Relaxed structures from a DFT study of the reaction O-Zr(NMe2)3* + H2O → O-Zr(NMe2)2(OH)* + HNMe2 (co-reactant's ligand exchange; following O-H* + Zr(NMe2)4 → O-Zr(NMe2)3* + HNMe2; the grafted Zr is bonded to two O and one OH of the surface) on hydroxylated monoclinic ZrO2(001), with 7.5 bridging OH per nm²

They can include metastable forms, forms that only their symmetry keeps from distorting, and reference structures, such as a clean host or a free molecule. Many lattices were held, and may come from another functional. Learned potentials proposed many of the starting structures, and made any amorphous part.

A slab (6 C, 33 H, 3 N, 72 O and 33 Zr atoms), relaxed in r2SCAN+rVV10 with the first 36 atoms held:
147
Lattice="10.2553 0 0 0 10.4642 0 0 0 27.5" pbc="T T F"
H 3.344 1.965 6.001
H 8.471 1.965 6.001
H 3.344 7.197 6
H 8.47 7.197 6.002
O 3.894 1.322 6.456
O 9.021 1.323 6.457
O 3.893 6.554 6.456
O 9.021 6.554 6.457
H 0.603 0.282 6.557
H 5.73 0.278 6.562
H 0.602 5.511 6.561
H 5.73 5.51 6.561
O 4.349 3.903 6.783
O 9.478 3.904 6.783
O 4.349 9.136 6.783
O 9.477 9.136 6.783
O 1.222 0.825 7.076
O 6.349 0.824 7.077
O 1.222 6.057 7.077
O 6.349 6.056 7.077
Zr 3.026 5.014 7.702
Zr 8.153 5.014 7.702
Zr 3.026 10.246 7.702
Zr 8.154 10.246 7.702
Zr 5.121 2.435 7.93
Zr 10.249 2.435 7.93
Zr 5.122 7.667 7.93
Zr 10.249 7.667 7.93
O 1.74 3.493 8.247
O 6.868 3.492 8.246
O 1.74 8.725 8.247
O 6.868 8.724 8.246
O 3.649 1.244 9.036
O 8.777 1.244 9.037
O 3.649 6.476 9.036
O 8.777 6.476 9.037
O 4.074 3.926 9.341
O 9.196 3.926 9.344
O 4.071 9.157 9.332
O 9.199 9.155 9.333
O 0.863 1.64 9.838
O 5.986 1.647 9.843
O 0.86 6.87 9.844
O 5.989 6.874 9.852
Zr 2.502 2.799 10.238
Zr 7.621 2.809 10.247
Zr 2.501 8.027 10.233
Zr 7.632 8.031 10.24
Zr 4.76 0.224 10.668
Zr 9.888 0.224 10.67
Zr 4.779 5.449 10.689
Zr 9.887 5.456 10.68
O 1.319 4.289 10.989
O 6.454 4.289 11.016
O 1.311 9.509 10.987
O 6.446 9.519 10.982
O 3.19 1.335 11.617
O 8.314 1.341 11.628
O 3.195 6.569 11.632
O 8.316 6.567 11.642
O 3.665 3.875 11.926
O 8.792 3.889 11.942
O 3.658 9.113 11.905
O 8.791 9.101 11.914
O 0.399 0.927 12.55
O 5.531 0.925 12.559
O 5.529 6.145 12.598
O 0.408 6.159 12.569
Zr 2.093 4.991 12.867
Zr 7.255 5.006 12.935
Zr 2.086 10.228 12.863
Zr 7.225 10.223 12.864
Zr 4.364 2.42 13.309
Zr 9.459 2.423 13.314
Zr 9.458 7.638 13.323
Zr 4.341 7.666 13.292
O 0.897 3.533 13.66
O 6.033 3.548 13.693
O 0.875 8.776 13.699
O 5.999 8.781 13.669
O 2.791 1.284 14.194
O 7.881 1.298 14.217
O 2.752 6.533 14.233
O 7.912 6.547 14.256
O 3.223 3.984 14.513
O 3.208 9.213 14.481
O 8.335 9.215 14.477
O 8.382 4.002 14.578
O 10.22 1.696 15.252
O 5.076 1.779 15.334
O 5.017 7.034 15.328
O 10.209 7.001 15.365
Zr 1.667 2.781 15.57
Zr 6.867 2.8 15.614
Zr 1.715 8.014 15.578
Zr 6.838 7.992 15.593
Zr 3.81 0.227 15.835
Zr 8.925 0.201 15.833
Zr 3.835 5.455 15.813
Zr 9.015 5.465 16.098
O 5.629 4.464 16.384
O 0.536 9.686 16.386
O 5.63 9.664 16.416
O 0.54 4.26 16.453
O 2.474 1.319 16.767
O 7.595 1.291 16.778
H 6.267 5.131 16.75
O 2.401 6.444 16.827
O 7.412 6.479 16.769
H 1.155 10.31 16.819
H 6.259 10.26 16.869
O 2.962 9.073 17.047
O 8.09 9.077 17.029
O 8.034 3.835 17.144
O 3.02 3.876 17.13
H 3.584 3.2 17.522
H 8.645 8.437 17.484
H 3.58 8.468 17.471
H 8.531 3.139 17.587
H 10.254 2.112 17.822
H 0.484 8 18.052
Zr 1.451 4.957 18.287
N 9.813 6.09 18.388
C 10.162 7.455 18.8
C 0.136 2.097 18.909
H 9.263 8.049 19.036
H 4.408 7.084 19.122
H 0.713 1.189 19.15
H 8.612 4.564 19.265
H 7.925 6.192 19.349
H 2.757 7.72 19.338
H 9.396 1.983 19.376
N 0.8 3.3 19.357
C 8.859 5.612 19.406
H 4.843 4.723 19.593
N 2.926 5.64 19.614
C 3.468 6.976 19.705
H 0.487 7.462 19.74
H 3.495 3.656 20.052
C 3.88 4.678 20.135
H 9.275 5.736 20.418
H 3.721 7.241 20.744
C 0.898 3.282 20.809
H 1.477 2.415 21.167
H 1.378 4.191 21.18
H 4.104 4.859 21.199
H 10.153 3.217 21.267

A slab (6 C, 33 H, 3 N, 72 O and 33 Zr atoms), relaxed in r2SCAN+rVV10 with the first 36 atoms held:
147
Lattice="10.2553 0 0 0 10.4642 0 0 0 27.5" pbc="T T F"
H 3.344 1.965 6.001
H 8.471 1.965 6.001
H 3.344 7.197 6
H 8.47 7.197 6.002
O 3.894 1.322 6.456
O 9.021 1.323 6.457
O 3.893 6.554 6.456
O 9.021 6.554 6.457
H 0.603 0.282 6.557
H 5.73 0.278 6.562
H 0.602 5.511 6.561
H 5.73 5.51 6.561
O 4.349 3.903 6.783
O 9.478 3.904 6.783
O 4.349 9.136 6.783
O 9.477 9.136 6.783
O 1.222 0.825 7.076
O 6.349 0.824 7.077
O 1.222 6.057 7.077
O 6.349 6.056 7.077
Zr 3.026 5.014 7.702
Zr 8.153 5.014 7.702
Zr 3.026 10.246 7.702
Zr 8.154 10.246 7.702
Zr 5.121 2.435 7.93
Zr 10.249 2.435 7.93
Zr 5.122 7.667 7.93
Zr 10.249 7.667 7.93
O 1.74 3.493 8.247
O 6.868 3.492 8.246
O 1.74 8.725 8.247
O 6.868 8.724 8.246
O 3.649 1.244 9.036
O 8.777 1.244 9.037
O 3.649 6.476 9.036
O 8.777 6.476 9.037
O 4.074 3.927 9.34
O 9.196 3.926 9.344
O 4.07 9.157 9.333
O 9.2 9.155 9.334
O 0.864 1.638 9.839
O 5.985 1.649 9.845
O 0.859 6.87 9.843
O 5.987 6.878 9.854
Zr 2.502 2.799 10.237
Zr 7.621 2.809 10.247
Zr 2.5 8.027 10.233
Zr 7.633 8.031 10.24
Zr 4.76 0.223 10.669
Zr 9.888 0.224 10.671
Zr 4.778 5.449 10.687
Zr 9.885 5.456 10.68
O 1.317 4.288 10.988
O 6.459 4.297 11.006
O 1.309 9.507 10.994
O 6.449 9.521 10.98
O 3.188 1.335 11.621
O 8.315 1.341 11.628
O 3.195 6.571 11.63
O 8.314 6.566 11.643
O 3.663 3.874 11.921
O 8.794 3.888 11.941
O 3.656 9.116 11.908
O 8.792 9.097 11.916
O 0.397 0.925 12.554
O 5.53 0.919 12.558
O 5.523 6.141 12.602
O 0.408 6.16 12.568
Zr 2.093 4.991 12.862
Zr 7.253 5.006 12.931
Zr 2.081 10.225 12.87
Zr 7.228 10.223 12.862
Zr 4.355 2.411 13.304
Zr 9.465 2.428 13.313
Zr 9.455 7.633 13.329
Zr 4.344 7.671 13.291
O 0.897 3.536 13.663
O 6.037 3.532 13.667
O 0.869 8.775 13.713
O 6.004 8.783 13.664
O 2.782 1.278 14.202
O 7.888 1.298 14.216
O 2.754 6.533 14.225
O 7.906 6.546 14.257
O 3.224 3.976 14.504
O 3.204 9.21 14.49
O 8.339 9.216 14.48
O 8.382 4.001 14.572
O 10.227 1.703 15.266
O 5.076 1.772 15.321
O 5.022 7.047 15.32
O 10.21 6.986 15.379
Zr 1.666 2.794 15.585
Zr 6.863 2.793 15.588
Zr 1.715 8.007 15.584
Zr 6.844 7.998 15.595
Zr 3.803 0.23 15.843
Zr 8.926 0.21 15.835
Zr 3.851 5.455 15.782
Zr 9.01 5.446 16.106
O 5.651 4.481 16.321
O 0.52 9.665 16.403
O 5.617 9.667 16.416
O 0.549 4.275 16.455
H 6.281 5.14 16.713
O 7.602 1.303 16.779
O 2.502 1.359 16.786
O 2.42 6.436 16.817
O 7.425 6.498 16.782
H 1.136 10.252 16.881
H 6.25 10.255 16.873
O 8.067 9.108 17.028
O 7.994 3.831 17.126
O 3.075 3.931 17.136
O 2.938 9.082 17.056
H 3.568 3.197 17.521
H 3.512 8.486 17.547
H 8.605 8.493 17.534
H 8.394 3.114 17.627
H 0.146 7.936 18.056
H 10.002 2.426 18.157
Zr 1.484 4.999 18.281
N 9.747 5.934 18.425
H 4.341 6.713 18.504
H 0.852 1.233 18.843
C 9.884 7.34 18.813
H 8.891 7.779 19.011
C 0.326 2.178 19.054
H 7.815 5.673 19.261
N 1.26 3.24 19.372
H 8.853 4.243 19.374
C 8.846 5.33 19.422
C 3.926 6.778 19.518
N 2.709 6.016 19.633
H 0.188 7.459 19.753
H 3.775 7.847 19.754
H 2.777 1.881 19.939
H 9.871 1.987 19.876
H 4.71 6.412 20.203
C 2.233 2.757 20.334
H 9.152 5.618 20.439
H 2.963 3.533 20.572
C 2.206 6.055 20.994
H 1.288 5.46 21.09
H 1.753 2.436 21.273
H 1.97 7.083 21.316
H 2.933 5.648 21.717

A slab (6 C, 33 H, 3 N, 72 O and 33 Zr atoms), relaxed in r2SCAN+rVV10 with the first 36 atoms held:
147
Lattice="10.2553 0 0 0 10.4642 0 0 0 27.5" pbc="T T F"
H 3.344 1.965 6.001
H 8.471 1.965 6.001
H 3.344 7.197 6
H 8.47 7.197 6.002
O 3.894 1.322 6.456
O 9.021 1.323 6.457
O 3.893 6.554 6.456
O 9.021 6.554 6.457
H 0.603 0.282 6.557
H 5.73 0.278 6.562
H 0.602 5.511 6.561
H 5.73 5.51 6.561
O 4.349 3.903 6.783
O 9.478 3.904 6.783
O 4.349 9.136 6.783
O 9.477 9.136 6.783
O 1.222 0.825 7.076
O 6.349 0.824 7.077
O 1.222 6.057 7.077
O 6.349 6.056 7.077
Zr 3.026 5.014 7.702
Zr 8.153 5.014 7.702
Zr 3.026 10.246 7.702
Zr 8.154 10.246 7.702
Zr 5.121 2.435 7.93
Zr 10.249 2.435 7.93
Zr 5.122 7.667 7.93
Zr 10.249 7.667 7.93
O 1.74 3.493 8.247
O 6.868 3.492 8.246
O 1.74 8.725 8.247
O 6.868 8.724 8.246
O 3.649 1.244 9.036
O 8.777 1.244 9.037
O 3.649 6.476 9.036
O 8.777 6.476 9.037
O 4.074 3.927 9.339
O 9.196 3.926 9.344
O 4.07 9.157 9.333
O 9.199 9.156 9.334
O 0.864 1.638 9.839
O 5.985 1.649 9.845
O 0.86 6.87 9.843
O 5.986 6.878 9.854
Zr 2.502 2.799 10.237
Zr 7.621 2.809 10.247
Zr 2.5 8.027 10.234
Zr 7.632 8.031 10.24
Zr 4.76 0.223 10.669
Zr 9.889 0.224 10.671
Zr 4.778 5.449 10.687
Zr 9.885 5.456 10.68
O 1.317 4.288 10.988
O 6.459 4.297 11.006
O 1.308 9.507 10.993
O 6.449 9.521 10.979
O 3.188 1.335 11.621
O 8.315 1.341 11.627
O 3.196 6.571 11.63
O 8.314 6.566 11.643
O 3.663 3.874 11.92
O 8.794 3.888 11.941
O 3.656 9.116 11.908
O 8.791 9.097 11.916
O 0.397 0.926 12.554
O 5.53 0.919 12.558
O 5.524 6.141 12.601
O 0.407 6.16 12.569
Zr 2.093 4.992 12.862
Zr 7.253 5.007 12.931
Zr 2.081 10.225 12.87
Zr 7.229 10.223 12.862
Zr 4.356 2.412 13.304
Zr 9.465 2.428 13.313
Zr 9.455 7.634 13.329
Zr 4.344 7.672 13.291
O 0.897 3.536 13.663
O 6.037 3.532 13.667
O 0.869 8.776 13.712
O 6.005 8.784 13.664
O 2.782 1.279 14.202
O 7.889 1.298 14.216
O 2.753 6.534 14.223
O 7.906 6.546 14.257
O 3.224 3.977 14.503
O 3.204 9.211 14.49
O 8.339 9.217 14.481
O 8.382 4.002 14.573
O 10.228 1.703 15.265
O 5.075 1.773 15.321
O 5.021 7.049 15.321
O 10.207 6.989 15.381
Zr 1.668 2.794 15.584
Zr 6.863 2.794 15.588
Zr 1.714 8.008 15.585
Zr 6.844 8 15.596
Zr 3.803 0.23 15.843
Zr 8.927 0.212 15.836
Zr 3.849 5.457 15.783
Zr 9.008 5.447 16.105
O 5.648 4.481 16.322
O 0.522 9.667 16.405
O 5.619 9.67 16.415
O 0.55 4.276 16.453
H 6.278 5.136 16.718
O 7.6 1.304 16.779
O 2.499 1.356 16.786
O 2.416 6.438 16.815
O 7.427 6.502 16.783
H 1.138 10.258 16.879
H 6.252 10.26 16.87
O 8.07 9.11 17.03
O 7.991 3.834 17.126
O 3.071 3.929 17.135
O 2.943 9.08 17.058
H 3.569 3.199 17.523
H 3.522 8.478 17.536
H 8.612 8.492 17.527
H 8.383 3.123 17.641
H 9.989 2.434 18.101
H 0.156 7.934 18.054
Zr 1.479 4.993 18.282
N 9.747 5.935 18.427
H 4.429 6.5 18.48
H 0.79 1.228 18.84
C 9.893 7.341 18.813
C 0.273 2.185 19.022
H 8.905 7.786 19.014
H 7.813 5.69 19.264
N 1.214 3.234 19.363
H 8.841 4.251 19.374
C 8.842 5.338 19.424
C 4.032 6.6 19.499
N 2.753 5.954 19.627
H 3.985 7.679 19.732
H 9.786 2.014 19.82
H 0.201 7.458 19.752
H 2.678 1.852 20.001
H 4.788 6.164 20.174
C 2.141 2.744 20.366
H 9.15 5.621 20.441
H 2.879 3.508 20.618
C 2.245 6.064 20.981
H 1.282 5.545 21.082
H 1.621 2.449 21.291
H 2.089 7.115 21.279
H 2.931 5.616 21.72

A slab (6 C, 33 H, 3 N, 72 O and 33 Zr atoms), relaxed in r2SCAN+rVV10 with the first 36 atoms held:
147
Lattice="10.2553 0 0 0 10.4642 0 0 0 27.5" pbc="T T F"
H 3.344 1.965 6.001
H 8.471 1.965 6.001
H 3.344 7.197 6
H 8.47 7.197 6.002
O 3.894 1.322 6.456
O 9.021 1.323 6.457
O 3.894 6.554 6.456
O 9.021 6.554 6.456
H 0.603 0.282 6.557
H 5.73 0.278 6.562
H 0.602 5.511 6.561
H 5.73 5.51 6.561
O 4.349 3.903 6.783
O 9.478 3.904 6.783
O 4.349 9.136 6.783
O 9.477 9.136 6.783
O 1.222 0.825 7.076
O 6.349 0.824 7.078
O 1.222 6.057 7.077
O 6.349 6.056 7.077
Zr 3.026 5.014 7.702
Zr 8.153 5.014 7.702
Zr 3.026 10.246 7.702
Zr 8.154 10.246 7.702
Zr 5.121 2.435 7.93
Zr 10.249 2.435 7.93
Zr 5.122 7.667 7.93
Zr 10.249 7.667 7.93
O 1.74 3.493 8.247
O 6.868 3.492 8.246
O 1.74 8.725 8.247
O 6.868 8.724 8.246
O 3.649 1.244 9.036
O 8.777 1.244 9.037
O 3.649 6.476 9.036
O 8.777 6.476 9.036
O 4.074 3.927 9.339
O 9.196 3.927 9.345
O 4.071 9.157 9.333
O 9.199 9.155 9.334
O 0.862 1.641 9.842
O 5.985 1.648 9.846
O 0.857 6.873 9.848
O 5.987 6.878 9.854
Zr 2.502 2.801 10.237
Zr 7.621 2.808 10.246
Zr 2.501 8.027 10.234
Zr 7.631 8.031 10.24
Zr 4.76 0.223 10.669
Zr 9.889 0.223 10.67
Zr 4.777 5.449 10.687
Zr 9.885 5.457 10.681
O 1.32 4.294 10.985
O 6.458 4.295 11.007
O 1.313 9.51 10.988
O 6.449 9.522 10.982
O 3.189 1.336 11.621
O 8.315 1.34 11.627
O 3.195 6.57 11.633
O 8.314 6.568 11.642
O 3.665 3.876 11.92
O 8.793 3.887 11.942
O 3.659 9.114 11.908
O 8.792 9.1 11.916
O 0.394 0.915 12.556
O 5.529 0.919 12.562
O 5.527 6.14 12.599
O 0.4 6.153 12.579
Zr 2.091 4.989 12.865
Zr 7.253 5.005 12.929
Zr 2.085 10.224 12.867
Zr 7.226 10.224 12.864
Zr 4.354 2.416 13.306
Zr 9.466 2.421 13.311
Zr 9.459 7.644 13.327
Zr 4.343 7.666 13.293
O 0.907 3.514 13.645
O 6.038 3.538 13.676
O 0.879 8.77 13.702
O 6.009 8.775 13.663
O 2.78 1.279 14.199
O 7.886 1.302 14.215
O 2.751 6.533 14.229
O 7.916 6.539 14.258
O 3.223 3.977 14.501
O 3.209 9.21 14.488
O 8.339 9.223 14.484
O 8.393 3.992 14.578
O 10.212 1.707 15.273
O 5.064 1.784 15.32
O 5.026 7.034 15.321
O 10.199 7.023 15.385
Zr 1.663 2.784 15.578
Zr 6.863 2.78 15.592
Zr 1.718 8.011 15.588
Zr 6.838 8.005 15.6
Zr 3.806 0.227 15.84
Zr 3.841 5.45 15.793
Zr 8.911 0.215 15.85
Zr 9.012 5.457 16.058
O 0.575 4.323 16.384
O 5.64 4.475 16.366
O 0.521 9.669 16.399
O 5.623 9.674 16.405
H 6.286 5.187 16.632
O 7.506 1.243 16.755
O 2.492 1.343 16.781
O 2.419 6.441 16.825
O 7.416 6.488 16.773
H 6.262 10.312 16.797
H 1.138 10.274 16.855
O 8.082 9.091 17.037
O 8.057 3.814 17.072
O 3.065 3.907 17.125
O 2.949 9.079 17.058
H 3.569 3.182 17.512
H 3.523 8.475 17.539
H 8.662 8.458 17.47
H 7.662 3.921 17.942
H 0.204 7.907 18.07
H 9.663 2.563 18.171
Zr 1.448 4.957 18.254
N 9.736 5.926 18.432
H 4.393 6.521 18.518
H 0.55 1.247 18.555
C 9.918 7.328 18.825
C 0.101 2.185 18.929
H 8.946 7.809 19.018
N 1.13 3.159 19.244
H 7.792 5.699 19.258
H 8.85 4.256 19.412
C 8.823 5.346 19.426
C 4 6.54 19.543
H 2.585 1.68 19.634
N 2.736 5.858 19.63
H 9.768 1.919 19.823
H 0.227 7.423 19.765
H 3.928 7.598 19.852
C 2.127 2.563 20.113
H 4.768 6.076 20.186
H 2.92 3.279 20.345
H 9.109 5.65 20.444
C 2.242 5.85 20.994
H 1.685 2.222 21.063
H 1.291 5.305 21.062
H 2.069 6.87 21.376
H 2.944 5.358 21.688

A slab (6 C, 33 H, 3 N, 72 O and 33 Zr atoms), relaxed in r2SCAN+rVV10 with the first 36 atoms held:
147
Lattice="10.2553 0 0 0 10.4642 0 0 0 30" pbc="T T F"
H 3.344 1.965 6.001
H 8.471 1.965 6.001
H 3.344 7.197 6
H 8.47 7.197 6.002
O 3.894 1.322 6.456
O 9.021 1.323 6.457
O 3.894 6.554 6.456
O 9.021 6.554 6.456
H 0.603 0.282 6.557
H 5.73 0.278 6.562
H 0.602 5.511 6.561
H 5.73 5.51 6.561
O 4.349 3.903 6.783
O 9.478 3.904 6.783
O 4.349 9.136 6.783
O 9.477 9.136 6.783
O 1.222 0.825 7.076
O 6.349 0.824 7.078
O 1.222 6.057 7.077
O 6.349 6.056 7.077
Zr 3.026 5.014 7.702
Zr 8.153 5.014 7.702
Zr 3.026 10.246 7.702
Zr 8.154 10.246 7.702
Zr 5.121 2.435 7.93
Zr 10.249 2.435 7.93
Zr 5.122 7.667 7.93
Zr 10.249 7.667 7.93
O 1.74 3.493 8.247
O 6.868 3.492 8.246
O 1.74 8.725 8.247
O 6.868 8.724 8.246
O 3.649 1.244 9.036
O 8.777 1.244 9.037
O 3.649 6.476 9.036
O 8.777 6.476 9.036
O 4.075 3.925 9.34
O 9.196 3.926 9.345
O 4.071 9.157 9.334
O 9.199 9.155 9.335
O 0.863 1.64 9.842
O 5.986 1.647 9.846
O 0.858 6.872 9.848
O 5.987 6.876 9.854
Zr 2.502 2.799 10.239
Zr 7.622 2.806 10.247
Zr 2.501 8.026 10.235
Zr 7.632 8.029 10.242
Zr 4.761 0.222 10.669
Zr 9.89 0.221 10.67
Zr 4.777 5.447 10.686
Zr 9.886 5.455 10.68
O 1.321 4.292 10.986
O 6.459 4.293 11.008
O 1.313 9.507 10.991
O 6.449 9.519 10.983
O 3.191 1.334 11.622
O 8.317 1.337 11.628
O 3.196 6.568 11.633
O 8.316 6.565 11.642
O 3.667 3.874 11.922
O 8.795 3.884 11.943
O 3.66 9.111 11.91
O 8.793 9.096 11.918
O 0.396 0.913 12.556
O 5.531 0.917 12.562
O 0.403 6.15 12.579
O 5.529 6.138 12.599
Zr 2.093 4.985 12.868
Zr 7.255 5.001 12.928
Zr 2.087 10.221 12.871
Zr 7.228 10.22 12.867
Zr 4.358 2.414 13.308
Zr 9.469 2.418 13.312
Zr 9.462 7.64 13.329
Zr 4.344 7.663 13.293
O 0.91 3.511 13.647
O 6.042 3.534 13.678
O 0.881 8.767 13.706
O 6.009 8.773 13.666
O 2.785 1.275 14.202
O 7.89 1.297 14.217
O 2.755 6.528 14.23
O 7.918 6.535 14.259
O 3.227 3.972 14.504
O 3.211 9.205 14.491
O 8.341 9.218 14.486
O 8.397 3.987 14.582
O 10.218 1.701 15.274
O 5.07 1.778 15.32
O 5.029 7.029 15.323
O 10.202 7.017 15.387
Zr 1.666 2.779 15.581
Zr 6.869 2.774 15.596
Zr 1.721 8.006 15.591
Zr 6.841 7.999 15.602
Zr 3.81 0.222 15.841
Zr 3.846 5.446 15.795
Zr 8.917 0.208 15.851
Zr 9.014 5.452 16.064
O 0.578 4.317 16.388
O 5.644 4.468 16.368
O 0.525 9.662 16.403
O 5.625 9.666 16.411
H 6.289 5.178 16.638
O 7.514 1.238 16.758
O 2.498 1.339 16.783
O 2.421 6.435 16.824
O 7.42 6.485 16.777
H 6.264 10.302 16.806
H 1.141 10.265 16.864
O 8.085 9.087 17.038
O 8.061 3.809 17.078
O 3.069 3.902 17.13
O 2.953 9.074 17.06
H 3.566 3.172 17.515
H 3.533 8.47 17.534
H 8.665 8.455 17.472
H 7.675 3.906 17.952
H 0.198 7.906 18.06
H 9.678 2.561 18.171
Zr 1.454 4.953 18.255
N 9.74 5.923 18.432
H 4.396 6.527 18.509
H 0.563 1.246 18.565
C 9.916 7.327 18.818
C 0.111 2.184 18.935
H 8.941 7.803 19.01
N 1.136 3.16 19.257
H 7.799 5.695 19.263
H 8.86 4.254 19.419
C 8.831 5.345 19.43
C 3.999 6.559 19.531
N 2.738 5.871 19.621
H 2.591 1.685 19.668
H 9.769 1.917 19.824
H 0.225 7.43 19.758
H 3.919 7.621 19.824
C 2.126 2.569 20.138
H 4.765 6.107 20.185
H 2.914 3.288 20.376
H 9.119 5.652 20.447
H 1.279 5.338 21.045
C 2.233 5.879 20.981
H 1.675 2.231 21.085
H 2.059 6.904 21.351
H 2.926 5.391 21.687

A slab (6 C, 35 H, 3 N, 73 O and 33 Zr atoms), relaxed in r2SCAN+rVV10 with the first 36 atoms held:
150
Lattice="10.2553 0 0 0 10.4642 0 0 0 30" pbc="T T F"
H 3.344 1.965 6.001
H 8.471 1.965 6.001
H 3.344 7.197 6
H 8.47 7.197 6.002
O 3.894 1.322 6.456
O 9.021 1.323 6.457
O 3.894 6.554 6.456
O 9.021 6.554 6.456
H 0.603 0.282 6.557
H 5.73 0.278 6.562
H 0.602 5.511 6.561
H 5.73 5.51 6.561
O 4.349 3.903 6.783
O 9.478 3.904 6.783
O 4.349 9.136 6.783
O 9.477 9.136 6.783
O 1.222 0.825 7.076
O 6.349 0.824 7.078
O 1.222 6.057 7.077
O 6.349 6.056 7.077
Zr 3.026 5.014 7.702
Zr 8.153 5.014 7.702
Zr 3.026 10.246 7.702
Zr 8.154 10.246 7.702
Zr 5.121 2.435 7.93
Zr 10.249 2.435 7.93
Zr 5.122 7.667 7.93
Zr 10.249 7.667 7.93
O 1.74 3.493 8.247
O 6.868 3.492 8.246
O 1.74 8.725 8.247
O 6.868 8.724 8.246
O 3.649 1.244 9.036
O 8.777 1.244 9.037
O 3.649 6.476 9.036
O 8.777 6.476 9.036
O 4.073 3.927 9.341
O 9.199 3.926 9.345
O 4.072 9.157 9.328
O 9.198 9.154 9.333
O 0.86 1.641 9.838
O 5.986 1.649 9.85
O 0.86 6.869 9.848
O 5.984 6.879 9.859
Zr 2.497 2.801 10.24
Zr 7.622 2.81 10.248
Zr 2.505 8.024 10.231
Zr 7.633 8.027 10.24
Zr 4.761 0.221 10.665
Zr 9.883 0.224 10.666
Zr 4.777 5.445 10.688
Zr 9.899 5.45 10.686
O 1.328 4.29 11.001
O 6.463 4.302 11
O 1.313 9.513 10.974
O 6.444 9.515 10.985
O 3.19 1.333 11.611
O 8.309 1.337 11.629
O 3.194 6.561 11.641
O 8.32 6.562 11.643
O 3.673 3.875 11.925
O 8.796 3.883 11.943
O 3.661 9.094 11.893
O 8.783 9.099 11.913
O 0.403 0.928 12.54
O 5.512 0.899 12.573
O 0.409 6.148 12.585
O 5.523 6.125 12.613
Zr 2.093 10.228 12.837
Zr 2.12 5.001 12.895
Zr 7.255 4.999 12.931
Zr 7.211 10.209 12.869
Zr 4.37 2.436 13.309
Zr 9.46 2.411 13.304
Zr 9.444 7.628 13.315
Zr 4.336 7.651 13.302
O 6.087 3.49 13.648
O 0.906 3.523 13.658
O 0.86 8.781 13.674
O 6 8.757 13.684
O 2.79 1.291 14.177
O 7.888 1.284 14.213
O 2.767 6.549 14.256
O 7.886 6.531 14.255
O 3.203 9.219 14.44
O 3.25 4.018 14.52
O 8.329 9.206 14.486
O 8.419 3.984 14.594
O 10.206 1.679 15.253
O 5.071 1.788 15.329
O 10.161 7.019 15.34
O 5.011 7.045 15.403
Zr 1.669 2.743 15.523
Zr 1.682 8.026 15.534
Zr 6.887 2.759 15.592
Zr 6.856 7.973 15.612
Zr 3.825 0.205 15.794
Zr 8.917 0.188 15.847
Zr 3.854 5.471 15.948
Zr 9.05 5.433 16.082
O 5.681 4.451 16.282
O 0.53 9.674 16.405
O 5.638 9.657 16.413
O 0.571 4.238 16.478
H 6.313 5.15 16.602
O 2.446 1.226 16.737
O 7.52 1.219 16.762
O 2.2 6.43 16.762
O 7.462 6.457 16.797
H 1.175 10.333 16.752
H 6.274 10.303 16.798
O 2.994 3.693 17.005
O 3.001 9.032 16.987
O 8.098 9.058 17.045
O 8.066 3.795 17.105
H 3.73 8.456 17.244
H 3.449 2.952 17.424
H 8.681 8.425 17.473
H 7.631 3.929 17.952
H 0.3 7.967 18.028
Zr 1.61 4.944 18.175
H 9.745 2.62 18.288
N 9.909 5.964 18.4
H 0.634 1.283 18.515
N 3.865 5.586 18.459
H 4.848 3.716 18.704
H 4.915 7.423 18.784
C 10.067 7.365 18.797
H 3.134 7.543 18.821
C 0.213 2.187 18.984
H 5.868 5.135 18.971
H 9.089 7.815 19.035
C 4.851 4.732 19.105
C 3.984 6.905 19.076
N 1.275 3.131 19.319
H 8.005 5.731 19.295
H 2.793 1.647 19.373
H 9.034 4.272 19.357
C 9.035 5.361 19.417
H 0.404 7.464 19.72
H 9.924 1.858 19.885
C 2.332 2.415 20.017
H 4.692 4.664 20.198
H 4.023 6.841 20.18
H 3.126 3.092 20.35
H 9.362 5.634 20.43
H 1.334 4.517 20.523
O 1.66 5.466 20.498
H 1.948 1.892 20.909
H 2.541 5.489 20.89
